Computed values

Q: What does PBE give for B₄Al₄P₆SbAs [Imm2, orthorhombic] (remark: doubtful: it includes the strain energy of another functional's geometry)?
A: The alloy formation enthalpy from the Amm2 parent compounds B₂Al₂P₃As and B₂Al₂P₃Sb is 3.171 meV/atom.